First-principles data

r2SCAN+rVV10 gives Pmmn Cu3Sn(100) on P63/mmc Mg(0001) a work of separation (WoS) of 1.63 J/m², a minimum distance across the interface d_min of 2.56 angstrom and a contact potential difference Φ(Cu3Sn) − Φ(Mg) of 0.902 eV. r2SCAN+rVV10 predicts that tetragonal Sn(101) grown on rock-salt GdSb(100) has a work of separation (WoS) of 0.876 J/m², a minimum distance across the interface d_min of 2.90 angstrom and a contact potential difference Φ(Sn) − Φ(GdSb) of 0.323 eV. r2SCAN+rVV10 predicts that α2-Ti3Al(20-21) grown on tetragonal HgCdTe2(100) [zincblende (110)] has a minimum distance across the interface d_min of 2.70 angstrom and a potential step due to the interface dipole of -0.104 eV. r2SCAN+rVV10 gives TiO2(112) [I41/amd] grown on tetragonal AlInP2(112) [zincblende (110)] a work of separation (WoS) of 0.849 J/m², a minimum distance across the interface d_min of 1.74 angstrom and a potential step due to the interface dipole of -0.0448 eV. r2SCAN+rVV10 gives orthorhombic LaScO3(100) grown on cubic SrTiO3(110) a work of separation (WoS) of 2.87 J/m², a minimum distance across the interface d_min of 1.97 angstrom and a potential step due to the interface dipole of -0.424 eV. r2SCAN+rVV10 gives Ca(OH)2 on Cu2WS4 an interlayer binding energy of 10.7 meV/Å², an interlayer spacing of 2.25 angstrom and an interface dipole barrier of -0.144 eV. DFT (r2SCAN) gives GaSb(001) with a TaSi2 overlayer an interfacial energy per unit area (γ_int) of 1.56 J/m². r2SCAN+rVV10 predicts that P63/mmc MoSe2(0001) on R-3m MgAl2Se4(0001) has a work of separation (WoS) of 0.243 J/m², a minimum distance across the interface d_min of 3.67 angstrom and a potential step due to the interface dipole of 0.0954 eV. r2SCAN+rVV10 predicts that cubic MgPd(110) grown on cubic ZrO2(111) (remark: this method failed a lab check: work of separation) has a work of separation (WoS) of 1.10 J/m². r2SCAN+rVV10 predicts that cubic ZrMo2(110) grown on cubic InP(110) (remark: this method failed a lab check: work of separation) has a work of separation (WoS) of 3.32 J/m². r2SCAN+rVV10 predicts that R-3m Bi2Se3(0001) on Immm CsS(101) has a work of separation (WoS) of 0.246 J/m², a minimum distance across the interface d_min of 3.63 angstrom and a potential step due to the interface dipole of 2.01 eV. r2SCAN+rVV10 predicts that fcc Cu(111) grown on hexagonal BaAgSb(0001) has a minimum distance across the interface d_min of 3.17 angstrom and a potential step due to the interface dipole of 3.57 eV.